Computed values

With DD-RSH-CAM, we obtain for Pb substituting for Sc (5-fold site) in Sc2Zn2O5 (R3m) (1 in 8) (remark: doubtful: the run may have ended in a false, metastable or unconverged electronic or spin state) a calculated width of the largest electronic gap close to E_F of 1.903 eV, a calculated energy gap between occupied and unoccupied states of 0.000 eV, a net spin magnetic moment per cell of 0.500 μB and a maximum atom-resolved spin moment of 0.136 μB.
Calculations on Mg substituting for Au in K3Au3As2 (R-3m) (1 in 12) with DFT (r2SCAN) yield a substitution energy of 0.28 eV.
With DFT (r2SCAN), we obtain for Rh substituting for Cr in C11b Cr2Al (I4/mmm) (1 in 18) a density of electronic states g(E) within roughly 0.4 eV on either side of the Fermi level of 0.654 states/eV per atom.
Calculations on Va(B)^{0} (4-fold site) in K3B6O10Cl (R3m) (calculated in a cell of 60 atoms) with DFT (LDA) yield a net spin magnetic moment per cell of 3 μB and a maximum atom-resolved spin moment of 0.652 μB.